Computed values

crystal	space group	system	theory	remark	result
LuSF	R3̄m, rhombohedral	zirconium dopant on a lutetium site (next to 6 S), 25% Zr doping	DFT (PBEsol)	doubtful	cell spin magnetic moment 0.265 Bohr magnetons; largest local spin magnetic moment μ_spin 0.146 Bohr magnetons
CdPbSTe	R3m, rhombohedral	-	DFT (PBEsol)	-	atomic volume 26.2 Å3/atom